First-principles data

P-3m1 La2O3(0001) on Fm-3m Al(100) | r2SCAN+rVV10 (remark: an idealized interface; this method failed its lab check) | inverse interface capacitance with relaxed ions 0.1 m²/F | added equivalent oxide thickness with relaxed ions 0.0 Å
zirconia(101) [P4_2/nmc]/1L-WS2 junction | r2SCAN+rVV10 (remark: it rests on a soft mode; an idealized interface; this method failed its lab check) | inverse interface capacitance with relaxed ions 9.9 m²/F | added equivalent oxide thickness with relaxed ions 3.4 Å
calcium zirconate (010) [Pnma]/cobalt disilicide (110) [Fm-3m] junction | r2SCAN+rVV10 (remark: it rests on a soft mode; an idealized interface; this method failed its lab check) | inverse interface capacitance with relaxed ions -0.4 m²/F | added equivalent oxide thickness with relaxed ions -0.1 Å
barium fluoride (111) [Fm-3m]/tantalum nitride (100) [Fm-3m] junction | r2SCAN+rVV10 (remark: an idealized interface; this method failed its lab check) | inverse interface capacitance with relaxed ions -3.7 m²/F | added equivalent oxide thickness with relaxed ions -1.3 Å
titanium dioxide (101) [P4_2/mnm]/iridium(111) [Fm-3m] junction | r2SCAN+rVV10 (remark: it rests on a soft mode; an idealized interface; this method failed its lab check) | inverse interface capacitance with relaxed ions -0.2 m²/F | added equivalent oxide thickness with relaxed ions -0.1 Å
lanthanum oxyfluoride (001) [P4/nmm]/copper(100) [Fm-3m] junction | r2SCAN+rVV10 (remark: an idealized interface; this method failed its lab check) | inverse interface capacitance with relaxed ions 0.8 m²/F | added equivalent oxide thickness with relaxed ions 0.3 Å
disilicon dinitride oxide (100) [Cmc2_1]/aluminum(111) [Fm-3m] junction | r2SCAN+rVV10 (remark: an idealized interface; this method failed its lab check) | inverse interface capacitance with relaxed ions -1.1 m²/F | added equivalent oxide thickness with relaxed ions -0.4 Å
Pm-3m BaZrO3(100) on I4/mmm WSi2(101) | r2SCAN+rVV10 (remark: it rests on a soft mode; an idealized interface; this method failed its lab check) | inverse interface capacitance with relaxed ions 0.8 m²/F | added equivalent oxide thickness with relaxed ions 0.3 Å
yttrium scandate (001) [Pnma]/SRO(100) [Pnma] junction | r2SCAN+rVV10 (remark: an idealized interface; this method failed its lab check) | inverse interface capacitance with relaxed ions 0.9 m²/F | added equivalent oxide thickness with relaxed ions 0.3 Å
gallium oxide (0001) [R-3c]/nickel(111) [Fm-3m] junction | r2SCAN+rVV10 (remark: an idealized interface; this method failed its lab check) | inverse interface capacitance with relaxed ions -2.2 m²/F | added equivalent oxide thickness with relaxed ions -0.7 Å
hafnium oxide (110) [Fm-3m]/tungsten(110) [Im-3m] junction | r2SCAN+rVV10 (remark: it rests on a soft mode; an idealized interface; this method failed its lab check) | inverse interface capacitance with relaxed ions -0.7 m²/F | added equivalent oxide thickness with relaxed ions -0.2 Å
lanthanum oxyorthosilicate (010) [P2_1/c]/palladium(111) [Fm-3m] junction | r2SCAN+rVV10 (remark: an idealized interface; this method failed its lab check) | inverse interface capacitance with relaxed ions 0.5 m²/F | added equivalent oxide thickness with relaxed ions 0.2 Å